Computed values

When GeSiO4 (space group P21/c) (+2.4% biaxial strain in the (010) plane, other dimensions held) is calculated with DFT (PBE), the ⟨d_NN⟩ is 1.825 angstrom, the minimum first-shell coordination distance d_min of Si is 1.794 angstrom and the maximum first-shell Si–neighbour separation r_max is 1.903 angstrom. When La2TaNbO8 (space group C2) (-2.25% biaxial strain in the (100) plane, other dimensions held) is calculated with r2SCAN meta-GGA, the ⟨d_NN⟩ is 1.975 angstrom, the minimum first-shell coordination distance d_min of Ta is 1.867 angstrom and the maximum first-shell Ta–neighbour separation r_max is 1.932 angstrom. When MnSe (space group I-4m2) (+2% biaxial strain in the (110) plane, other dimensions held) is calculated with DFT-LDA, the ⟨d_NN⟩ is 2.440 angstrom, the minimum first-shell coordination distance d_min of Se is 2.440 angstrom and the maximum first-shell Se–neighbour separation r_max is 2.440 angstrom. We ran r2SCAN meta-GGA on ordered W0.125Mo0.875N (space group Cm) (+3% biaxial strain in the (010) plane, other dimensions held) and found that its ⟨d_NN⟩ is 2.180 angstrom, its minimum first-shell coordination distance d_min of Mo is 2.146 angstrom and its maximum first-shell Mo–neighbour separation r_max is 2.367 angstrom.